First-principles data

[r2SCAN ΔSCF on r2SCAN+rVV10 geometries] hydroxylated wurtzite ZnO(0001), with 5.6 bridging OH per nm², surface O atom (bonded to H and Zn, and to In of the adsorbate; donating an H bond to O; 0.5 Å above the adsorbate-free surface's top heavy atom) beside the adsorbed product of the step O-H* + InEt3 → O-InEt2* + C2H6, coverage 0.92 per nm² (remark: its lab check passed, but had no case like this; the slab has an unscreened polarization field; the slab's own field lowers the top's lines by roughly 0.2 eV against the substrate's; the product may have lower forms): EB(O 1s) (adsorbate-free surface E_vac = 0, calibrated to one experimental line) = 534.12 eV, ΔBE(O 1s) vs. the substrate peak = 0.84 eV, O 1s core-level shift excluding final-state screening, relative to the same line of the substrate = -0.11 eV